DFT results

Within r2SCAN, gold substituting for magnesium in periclase (MgO) (remark: the spin is unsure) is found to have a local moment on the Au atom (charge +1, in its PAW sphere) of 0.87 μB and a local moment on the Au atom (charge 0, in its PAW sphere) of 0.52 μB.